Calculated properties

Within DFT (r2SCAN), the (Si_Hf + F_O) complex in zircon-type hafnium silicate (in the q = +1 charge state) (remark: such values missed their lab check, which had only other elements) is found to have an initial-state Hf 4f BE shift vs. pristine bulk (one atom, 2.9 Å from defect center) of 0.64 eV.
Within DFT (r2SCAN), a Re_Hf center in monoclinic hafnium oxide (P21/c) (in the q = +3 charge state) (remark: such values missed their lab check, which had only other elements; the frozen core may make Hf's shifts 10 to 20% too large) is found to have an initial-state Hf 4f BE shift vs. pristine bulk (one atom, 3.4 Å from defect center) of 0.75 eV, an initial-state Hf 4f BE shift vs. pristine bulk (2-atom average, 3.5 Å from defect center, 3rd highest value of 3 site types there) of 0.52 eV, an initial-state ΔE_B(Hf 4f) w.r.t. perfect crystal (one atom at r = 3.5 Å from defect center, 2nd highest value of 3 site types at this r) of 0.58 eV, an average Hf 4f BE shift vs. the defect-free crystal in the initial-state approximation (2 atoms 3.5 Å from the defect centre, highest-valued of 3 groups at this distance) of 0.68 eV, an initial-state Hf 4f BE shift vs. pristine bulk (one atom, 3.6 Å from defect center) of 0.58 eV and an initial-state Hf 4f BE shift vs. pristine bulk (one atom, 4.0 Å from defect center) of 0.77 eV.